Calculated properties

Formula	Case	Theory	Quadrupole coupling eQVzz/h of ²⁷Al [MHz]	Net spin on the atom (in its Voronoi cell) [electrons]
sapphire (alumina)	Fe dopant on an Al site, charge +2, spin 3/2, about C3 symmetry, nucleus: Al with 6 O at 1.85 to 1.95 Å, 3.3 Å from the atom with the most spin, mean of 3 alike	PBEsol on HSE06 geometries	3.39	0.003